According to DFT (PBEsol), the (110) surface of B2 RuTi (space group Pm-3m) (8.6 Å film) has a calculated energy band gap of 0.00 eV. Experiment gives bulk RuTi (B2, Pm-3m) a band gap of 0 eV (a metal, no gap).
According to rSCAN, nitrogen incorporated on the carbon sublattice (site 1 of 2) in Si4C3Ge (space group I-42m, no. 121) (substituted fraction x = 1/12) (remark: doubtful: it includes the strain energy of another functional's geometry) has a ΔE_sub of -0.34 eV.
At the DFT (PBE) level, phosphorus incorporated on the carbon sublattice (next to 4 Nb and 2 Sc) in Sc2Nb2BC (space group Cm, no. 8) (substituted fraction x = 1/4) shows a density of states within about 0.4 eV of the Fermi energy of 0.617 states/eV per atom.
At the DFT (r2SCAN) level, the (11-20) surface of TaMoC2 (space group P-6m2) (8.9 Å film) shows a density of states within about 0.2 eV of the Fermi energy of 0.485 states/eV per atom.
According to DFT (PBEsol), GeSi2N4 (space group P2_1/m, no. 11) has a lattice constant a of 7.766 Å, a unit-cell edge length b of 2.976 Å, a lattice constant c of 7.805 Å, a mass per unit volume of 3.916 g/cc, an average nearest-neighbor distance of 1.754 Å and a β angle of the conventional unit cell of 119.6 deg.
At the rev-vdW-DF2 level, the (110) surface of RuPdZnPb (space group P4mm) (6.8 Å film) (remark: doubtful: it includes the strain energy of another functional's geometry) shows an E_surf of 0.87 J/m2.
At the revPBE level, silicon disulfide (001) (space group Pa-3, no. 205) (t_film = 11.4 Å) (remark: doubtful: the cells may differ in a second way, such as a distortion that only some of them made, so their differences needn't come from the stated change) shows an E_surf of -1.70 J/m2.
According to DFT (PBEsol), Sn2S3Se (space group Ima2, no. 46) has a lattice constant a of 7.482 Å, a unit-cell edge length b of 10.44 Å and a lattice constant c of 7.359 Å.
According to DFT (PBEsol), indium incorporated on the tin sublattice in SrLiSn (space group P6_3/mmc, no. 194) (dopant: In, 25%) has a lattice constant a of 5.069 Å, a lattice constant c of 14.98 Å, a mean dopant–neighbour distance over the 3 closest atoms of 2.938 Å and a relative variation of the volume per atom of 1.403 %.
At the DFT (PBEsol) level, arsenic incorporated on the sulfur sublattice in a sheet of Al4Te2SeS (substituted fraction x = 1/4) (remark: doubtful) shows a ΔE_sub of 1.88 eV.
According to PBE+D3, a sheet of InSb3Se3Te3 (remark: doubtful) has an ionization potential of 5.29 eV.
According to PBE+D3(BJ), a sheet of TiSnS2Se2 (space group Pm) (2 layers) has an average nearest-neighbor distance of 2.504 Å, a thickness excluding van der Waals radii of 9.049 Å and an average interlayer distance d of 5.899 Å.